First-principles data

Zr3O (space group P6322, #182), point defect Ni(Zr), 1/18 substitution | r²SCAN | density of states within about 0.4 eV of the Fermi energy: 0.649 states/eV per atom
GaCaLiF6 (space group P312, #149) | HISS | theoretical largest spacing between adjacent energy levels near the Fermi level: 10.34 eV | theoretical energy of the lowest unoccupied state relative to the highest occupied state: 10.34 eV
Ag10LaSr (space group Pmmm, #47) | r²SCAN | density of states within about 0.4 eV of the Fermi energy: 0.478 states/eV per atom
La2ScAlO6 (space group R3), neutral Al interstitial, 30-atom cell, from the pure elements | HSE06 (remark: doubtful: it includes the strain energy of another functional's geometry) | E_form: 2.5 eV